When tetragonal Hf4Pd (I4/mmm, No. 139) is calculated with DFT (PBEsol), the net spin moment is 0.0 μB/atom.

When Zr2TaBC2 (Cmcm) is calculated with r2SCAN meta-GGA, the V/N is 13 Å³/atom.